First-principles data

Q: What does PBEsol give for Sr3GeN3 in No. 148 (remark: doubtful)?
A: The ⟨ε∞⟩ is 8.160, the directionally averaged lattice thermal conductivity κL at 300 K is 4.385 W/(m·K), the 300 K lattice thermal conductivity (LTC) transverse to the c axis is 4.527 W/(m·K), the c-axis lattice thermal conductivity at 300 K is 4.100 W/(m·K), the mean phonon thermal conductivity κph at 300 K, excluding phonon-isotope scattering is 4.400 W/(m·K) and the zero-frequency electronic refractive index (directional average) is 2.857.

Q: What does PBEsol give for CaCdOS in No. 186?
A: The θD from the mean sound velocity is 324.3 K.

Q: What does r²SCAN give for Ag3As11 in No. 8 ((001) biaxial strain, ε = +1%)?
A: The volume per atom is 25.3 A^3/atom.

Task: estimate the PET-OMat-S (machine-learned potential) result for Ti2Rh3Au in No. 10 (remark: doubtful: the cell and its end members may not have kept one structure).
Answer: mixing energy relative to TiRh2 and TiAu2 in the Cmmm structure -11.75 meV atom⁻¹

Task: estimate the HLE16 result for AgPbSb in F-43m (remark: doubtful: the gap is so narrow that the bands may be inverted).
Answer: reciprocal of the direction-averaged inverse hole effective mass 0.373 m0

Q: What does PBEsol give for Ga2InAsSb2 in No. 44 (+4.5% [001] uniaxial strain)?
A: The calculated band gap Eg is 0.00 eV.

Q: What does r2SCAN+SOC give for RbK3Na2P2 in No. 156?
A: The volume per atom is 31.2 A^3/atom.

Task: estimate the PET-OMat-S (machine-learned potential) result for Y3ScIr4 in No. 123.
Answer: bulk modulus B 136 GPa